Calculated properties

Formula	Symmetry	Case	Theory	Remark	Result
monoclinic Zr3GeSi	C2/m	antimony substitutional on silicon, 1-in-6 replacement	TM	doubtful: it includes the strain energy of another functional's geometry	substitution energy 0.7 eV
trigonal GaAlNP (11-20)	P3m1	7.0 Å thick film	r²SCAN	-	ionization energy 5.6 eV
rhombohedral FrTlCl3	R-3	cesium substitutional on francium, 1-in-6 replacement	HSE	doubtful	computed widest gap near the Fermi level 2.225 eV
monoclinic Ba6PdN	C2/m	neutral missing barium atom (14-fold site), 32-atom simulation cell, with respect to the elemental phases	WC	doubtful: it includes the strain energy of another functional's geometry	defect formation energy 1.7 eV